Formula, Symmetry, System, Functional, Remark, Result
interstitial H in amorphous Ga-Zn oxide (Ga:Zn = 5:1), -, "174-atom sample no. 3, Fermi level at the conduction band minimum, against ½H2", DD-PBE0, a learned potential made the glass; not checked against measurements, "formation energy at the most stable site (charge +1) 0.16 eV; formation energy at the most stable site (charge -1, counting only the hydride at -1) -0.49 eV"
cubic AlNi, "Pm-3m, No. 221", point defect Rh_{Al}, DFT (r2SCAN), -, relaxation volume (216-site supercell) 1.5 Å³; distance from the defect atom to the nearest Ni atom 2.58 Å; Bader charge of the Rh defect atom -0.98 e
gaseous Ir(acac)3⁺, -, "doublet, cation of: tris(acetylacetonato)iridium", ωB97X-D3(BJ), -, shortest Ir-O distance (center to ligand) 1.953 Å; longest Ir-O distance (center to ligand) 1.992 Å; smallest O-Ir-O angle 87 degrees; largest O-Ir-O angle 178 degrees
wurtzite-type AlN with gadolinium substituted on 25% of the cation sites, -, "stress-free, one quasi-random Al36Gd12N48 cell", DFT-PBEsol, -, longitudinal sound speed along c at open circuit 7.43 km/s
gas-phase DEA channel Mo(PF₃)₃ + e⁻ → Mo(PF₃)₂ + PF₃⁻, -, -, B2GP-PLYP-D3(BJ)//ωB97X-D3(BJ), not checked against measurements; a ground state's spin is unsure, thermochemical threshold energy at 0 K 3.28 eV
H at the Cu(111)/B1-TaN(111) CSL interface (Ta termination), -, "one solute atom per 0.72 nm², matched at 13:9 surface cells, rotated by 13.9°, TaN strained by -2.3% and -2.3%", DFT (r2SCAN), "not checked against measurements; an idealized interface, with no sites tried inside the TaN; the partner has distorted", segregation energy from an interstitial site in bulk Cu (negative if bound) (most stable site) -0.63 eV
cubic C, "Fd-3m, No. 227", "Si_{C}–B_{C} complex, in its lowest form at each charge", hybrid DFT (HSE06), the pair may not be bound, "change in formation energy at a hydrostatic volume change of -1.5% (charge -1, Fermi level at the valence band top) 473 meV; change in formation energy at a hydrostatic volume change of +1.5% (charge -1, Fermi level at the valence band top) -465 meV; change in formation energy at -2% biaxial strain in the (001) plane in the most favourable orientation (charge -1, Fermi level at the valence band top) 969 meV; change in formation energy at +2% biaxial strain in the (001) plane in the most favourable orientation (charge -1, Fermi level at the valence band top) -1339 meV; change in formation energy at -1% strain under uniaxial stress along [110] in the most favourable orientation (charge -1, Fermi level at the valence band top) 218 meV; change in formation energy at +1% strain under uniaxial stress along [110] in the most favourable orientation (charge -1, Fermi level at the valence band top) -336 meV"
Sr/Ta co-substituted anatase TiO₂ with 1 Sr and 2 Ta on the Ti sublattice per 8 f.u., -, "lowest arrangement found, stress-free, space group P1, the ideal anatase cell's axes a ≤ b", PBEsol on r2SCAN+rVV10 geometries, not checked against measurements, mean Born effective charge of Ti along a 5.86 e; mean Born effective charge of Ti along b 6.05 e; mean Born effective charge of Ti along c 5.28 e; mean Born effective charge of Ta along a 7.67 e; mean Born effective charge of Ta along b 7.24 e; mean Born effective charge of Ta along c 6.52 e
"one Ti atom on free-standing monolayer h-BN with a 21.8° tilt boundary of pentagons and heptagons, with B-B bonds", -, -, HSE06+rVV10 on r2SCAN+rVV10 geometries, the same calculation in r2SCAN+rVV10 missed its lab check, "binding energy (at its deepest site, against the free atom, positive if bound) 1.25 eV; energy relative to the free atom (at the transition state for passing through) 1.31 eV; energy relative to an adatom on the pristine sheet (at its deepest site) -0.55 eV; energy relative to an adatom on the pristine sheet (at the transition state for passing through) 2.00 eV"
free-standing (100) film of 6 cation layers cut from body-centred tetragonal (P42/mnm) AlN, -, "indexed on a 5.3 × 5.3 × 3.1 Å cell, bare", PBEsol on r2SCAN+rVV10 geometries, not checked against measurements, surface energy (mean of both faces) 1.70 J/m²; energy relative to the bulk wurtzite (P63mc) phase 364.8 meV per cation; energy of the crystal that it was cut from relative to the bulk wurtzite (P63mc) phase 76.8 meV per cation; magnitude of the difference between its faces' vacuum levels 0.00 eV
wurtzite-structure ZnO containing 25 at.% lithium and 25 at.% boron relative to total cations, -, "stress-free, one quasi-random Zn24Li12B12O48 cell, single domain", hybrid DFT (HSE06), the same calculation in r2SCAN+rVV10 missed its lab check, "piezoelectric constant d33 10.1 pm/V; piezoelectric constant d31 -4.9 pm/V; piezoelectric constant d15 -6.7 pm/V; piezoelectric constant d33,f of a clamped film (along c) 5.46 pm/V"
Pca2₁ ZrO₂ with Lu on 3.12% and Nb on 3.12% of the cation sites, -, "stress-free, one quasi-random Zr30LuNbO64 cell, single domain, axis 1 the long one and 3 along the polarization as counted from fluorite", DFT (r2SCAN), not checked against measurements, piezoelectric constant e33 -1.51 C/m²; piezoelectric constant e31 -2.12 C/m²; piezoelectric constant e32 -1.94 C/m²; piezoelectric constant e15 -0.33 C/m²; piezoelectric constant e24 0.76 C/m²